Computed values

formula & symmetry & method & ⟨dNN⟩ (Na site, 4-fold coordination) [angstrom] \\
\hline
CdNa₂SiSe₂Te₂ & C2, No. 5 & PBEsol & 3.101 \\